Simulation summary

[WC] NaTlO2 in I41/amd, (101) surface, 12.8 Å film: ionization energy = 4.56 eV
[sX-LDA] lead hexafluorozirconate(110) surface in Cmme, 15.6 Å film: ionization energy = 9.93 eV